Calculated properties

[rev-vdW-DF2] MoOBr3 adsorbed on the Mo (321) facet (remark: some starts fell apart, so it may be short-lived): nearest-neighbour distance from adsorbate Mo to surface Mo = 2.60 Å, d_min(Br–Mo), adsorbate Br to surface Mo = 2.65 Å, d_min(O–Mo), adsorbate O to surface Mo = 1.97 Å, maximum Mo–Br bond distance in the adsorbate = 2.85 Å, intramolecular Mo–O bond length of the adsorbed species = 2.05 Å